Calculated properties

B at the Σ7 (321)[-111] symmetric tilt grain boundary in fcc Rh, one solute atom per 0.81 nm² | PBEsol (remark: only its sign in r2SCAN was checked against measurements) | Rice-Wang strengthening energy per solute atom (positive = strengthening, negative = embrittling), solute left at its as-cleaved site: 0.45 eV
Cl substituting for Co at the coincidence interface of Si-terminated CoSi2(111) with N-terminated wurtzite AlN(000-1), one impurity atom per 1.10 nm², near-coincidence match of 9:13 surface cells, in-plane rotation 13.9°, misfit accommodated by straining AlN 0.7% and 0.7% | PBEsol (remark: the same calculation in r2SCAN missed its lab check; an idealized interface, with no sites tried inside the AlN; the conductor would break within itself first) | free-surface minus interface segregation energy per solute atom (Rice-Wang, negative = embrittling), with the solute on the CoSi2 fracture surface: -2.24 eV
O-doped Σ3 (111)[1-10] symmetric tilt grain boundary in bcc Mo, one impurity atom per 0.69 nm² | PBEsol (remark: only its sign in r2SCAN was checked against measurements) | Rice-Wang ΔW_sep per solute, most favorable free-surface site on either side of the fracture (< 0 embrittling): -0.95 eV
Cu substituting for Al at the Σ3 (112)[1-10] symmetric tilt grain boundary in CsCl-type NiAl, one solute atom per 0.80 nm² | RPBE (remark: not checked against measurements) | Rice-Wang ΔW_sep per solute, most favorable free-surface site on either side of the fracture (< 0 embrittling): 0.07 eV
Ga at the Σ5 symmetric tilt grain boundary on the (310) plane with [001] tilt axis in fcc Cu, one impurity atom per 0.81 nm² | RPBE (remark: only its sign in r2SCAN was checked against measurements) | Rice-Wang ΔW_sep per solute, most favorable free-surface site on either side of the fracture (< 0 embrittling): -0.20 eV
S substituting for W at the coincidence interface of tetragonal WSi2(110) with Ti-terminated TiN(111), one solute atom per 0.71 nm², matched at 4:9 surface cells, rotated by 0.2°, TiN strained by 1.2% and 0.4% | r2SCAN (remark: this method missed its lab check; an idealized interface, with no sites tried inside the TiN; the conductor would break within itself first) | free-surface minus interface segregation energy per solute atom (Rice-Wang, negative = embrittling), with the solute on the TiN fracture surface: -4.34 eV | change in work of separation per unit area, solute on the TiN fracture surface: -0.98 J/m2
Zr at the Cu/β-Si3N4 coincidence phase boundary, (111) plane of Cu against (0001) plane of β-Si3N4, one impurity atom per 0.50 nm², near-coincidence match of 9:1 surface cells, in-plane rotation 0°, misfit accommodated by straining Si3N4 -0.3% and -0.3% | r2SCAN (remark: this method missed its lab check; an idealized interface, with no sites tried inside the Si3N4; the conductor would break within itself first; the fracture surfaces are metastable) | solute-induced change in the work of separation per solute atom in the Rice-Wang model, solute on the Cu side after fracture (negative = embrittling): 0.87 eV | ΔW_sep per unit area, solute staying with the Cu slab on separation: 0.28 J/m2
As substituting for Si at the coincidence interface of tetragonal MoSi2(110) with Ti-terminated TiN(111), one impurity atom per 0.71 nm², near-coincidence match of 4:9 surface cells, in-plane rotation 0.1°, misfit accommodated by straining TiN 0.9% and 0.6% | r2SCAN (remark: this method missed its lab check; an idealized interface, with no sites tried inside the TiN; the conductor would break within itself first) | free-surface minus interface segregation energy per solute atom (Rice-Wang, negative = embrittling), with the solute on the MoSi2 fracture surface: -0.44 eV | change in work of separation per unit area, solute on the MoSi2 fracture surface: -0.10 J/m2